Relaxed structures from a DFT study of CF adsorbed on Ir(100)

They can include metastable forms and reference structures, such as a clean host or a free molecule. Learned potentials proposed many of the starting structures, and made any amorphous part.

A slab (CFIr80), relaxed in rev-vdW-DF2 with the first 48 atoms held:
82
Lattice="10.9144 0 0 0 10.9144 0 0 0 22.5" pbc="T T F"
Ir 0 0 6
Ir 2.729 0 6
Ir 5.457 0 6
Ir 8.186 0 6
Ir 0 2.729 6
Ir 2.729 2.729 6
Ir 5.457 2.729 6
Ir 8.186 2.729 6
Ir 0 5.457 6
Ir 2.729 5.457 6
Ir 5.457 5.457 6
Ir 8.186 5.457 6
Ir 0 8.186 6
Ir 2.729 8.186 6
Ir 5.457 8.186 6
Ir 8.186 8.186 6
Ir 1.364 1.364 7.929
Ir 4.093 1.364 7.929
Ir 6.822 1.364 7.929
Ir 9.55 1.364 7.929
Ir 1.364 4.093 7.929
Ir 4.093 4.093 7.929
Ir 6.822 4.093 7.929
Ir 9.55 4.093 7.929
Ir 1.364 6.822 7.929
Ir 4.093 6.822 7.929
Ir 6.822 6.822 7.929
Ir 9.55 6.822 7.929
Ir 1.364 9.55 7.929
Ir 4.093 9.55 7.929
Ir 6.822 9.55 7.929
Ir 9.55 9.55 7.929
Ir 0 0 9.859
Ir 2.729 0 9.859
Ir 5.457 0 9.859
Ir 8.186 0 9.859
Ir 0 2.729 9.859
Ir 2.729 2.729 9.859
Ir 5.457 2.729 9.859
Ir 8.186 2.729 9.859
Ir 0 5.457 9.859
Ir 2.729 5.457 9.859
Ir 5.457 5.457 9.859
Ir 8.186 5.457 9.859
Ir 0 8.186 9.859
Ir 2.729 8.186 9.859
Ir 5.457 8.186 9.859
Ir 8.186 8.186 9.859
Ir 1.365 1.364 11.828
Ir 4.089 1.364 11.816
Ir 6.822 1.364 11.765
Ir 9.555 1.364 11.816
Ir 1.365 4.089 11.826
Ir 4.09 4.096 11.818
Ir 6.822 4.097 11.816
Ir 9.554 4.096 11.818
Ir 1.365 6.821 11.816
Ir 4.097 6.821 11.825
Ir 6.822 6.821 11.828
Ir 9.546 6.821 11.825
Ir 4.09 9.546 11.818
Ir 6.822 9.546 11.816
Ir 9.554 9.546 11.818
Ir 1.365 9.554 11.826
Ir 2.734 0 13.64
Ir 10.908 0 13.64
Ir 2.735 2.73 13.64
Ir 10.909 2.73 13.64
Ir 0 5.458 13.641
Ir 2.729 5.458 13.641
Ir 5.456 5.452 13.641
Ir 8.186 5.452 13.641
Ir 0 8.186 13.641
Ir 2.729 8.186 13.641
Ir 5.457 8.192 13.64
Ir 8.186 8.192 13.64
Ir 5.475 0.018 13.687
Ir 8.167 0.019 13.686
Ir 5.476 2.711 13.687
Ir 8.167 2.711 13.687
C 6.821 1.365 14.719
F 6.821 1.363 16.07

A slab (CFIr80), relaxed in rev-vdW-DF2 with the first 48 atoms held:
82
Lattice="10.9144 0 0 0 10.9144 0 0 0 22.5" pbc="T T F"
Ir 0 0 6
Ir 2.729 0 6
Ir 5.457 0 6
Ir 8.186 0 6
Ir 0 2.729 6
Ir 2.729 2.729 6
Ir 5.457 2.729 6
Ir 8.186 2.729 6
Ir 0 5.457 6
Ir 2.729 5.457 6
Ir 5.457 5.457 6
Ir 8.186 5.457 6
Ir 0 8.186 6
Ir 2.729 8.186 6
Ir 5.457 8.186 6
Ir 8.186 8.186 6
Ir 1.364 1.364 7.929
Ir 4.093 1.364 7.929
Ir 6.822 1.364 7.929
Ir 9.55 1.364 7.929
Ir 1.364 4.093 7.929
Ir 4.093 4.093 7.929
Ir 6.822 4.093 7.929
Ir 9.55 4.093 7.929
Ir 1.364 6.822 7.929
Ir 4.093 6.822 7.929
Ir 6.822 6.822 7.929
Ir 9.55 6.822 7.929
Ir 1.364 9.55 7.929
Ir 4.093 9.55 7.929
Ir 6.822 9.55 7.929
Ir 9.55 9.55 7.929
Ir 0 0 9.859
Ir 2.729 0 9.859
Ir 5.457 0 9.859
Ir 8.186 0 9.859
Ir 0 2.729 9.859
Ir 2.729 2.729 9.859
Ir 5.457 2.729 9.859
Ir 8.186 2.729 9.859
Ir 0 5.457 9.859
Ir 2.729 5.457 9.859
Ir 5.457 5.457 9.859
Ir 8.186 5.457 9.859
Ir 0 8.186 9.859
Ir 2.729 8.186 9.859
Ir 5.457 8.186 9.859
Ir 8.186 8.186 9.859
Ir 1.367 1.361 11.813
Ir 4.093 1.363 11.816
Ir 6.819 1.361 11.813
Ir 9.55 1.364 11.815
Ir 1.367 4.097 11.812
Ir 4.093 4.095 11.816
Ir 6.819 4.097 11.812
Ir 9.55 4.094 11.815
Ir 1.366 6.824 11.819
Ir 4.093 6.826 11.823
Ir 6.82 6.824 11.819
Ir 9.55 6.817 11.83
Ir 1.366 9.547 11.82
Ir 4.093 9.546 11.823
Ir 6.82 9.547 11.82
Ir 9.55 9.555 11.831
Ir 0.01 0.024 13.64
Ir 2.731 0.003 13.639
Ir 5.455 0.003 13.639
Ir 8.176 0.024 13.64
Ir 0.001 2.729 13.636
Ir 2.726 2.729 13.635
Ir 5.46 2.729 13.635
Ir 8.185 2.729 13.636
Ir 0.01 5.435 13.64
Ir 8.176 5.435 13.64
Ir 2.731 5.454 13.639
Ir 5.455 5.455 13.639
Ir 2.726 8.186 13.645
Ir 5.46 8.186 13.645
Ir 0.036 8.187 13.757
Ir 8.149 8.187 13.757
C 9.55 8.218 15.083
F 9.55 8.248 16.39
